amorphous InGaZnO4, Ga atom (bonded to 4 O; to 5 O without the defect; 2.19 Å from the defect) at an O vacancy (charge +2; the missing O was bonded to 2 In, 1 Ga and 1 Zn; nearest metals Ga at 2.2 Å, Zn at 2.4 Å, In at 2.4 Å, In at 3.0 Å and Zn at 3.4 Å) / LAK on r²SCAN geometries (remark: such values missed their lab check; a learned potential made the glass) / NQCC C_Q for Ga-71 26.0 MHz